First-principles data

compound; space group; theory; calculated VBM–CBM gap [eV]
CuIn₃Sb₂Te₂; P4̄m2, tetragonal; HSE06; 0.5